Calculated properties

* LiNaTeO<sub>4</sub> in I-4, ε = +2.4% along [110], all other strain components zero: DFT-PBEsol (remark: without LO-TO splitting) top optical phonon 766 cm⁻¹